DFT results

With ωB97M-V/SMD//B3LYP-D4, we obtain for H2F3⁻-mediated Si–N bond breaking in the Si(NHSiH3)F2-NHSiH3 cluster model of silicon nitride in water (associative pathway, 3 additional explicit waters, etchant concentration 1 mol/L) (remark: this method missed its lab check; no saddle was found, so a constrained structure stands in for it) an electronic energy of the fifth transition state relative to the separated reactants (Si-N breaks) of -102.7 kJ/mol.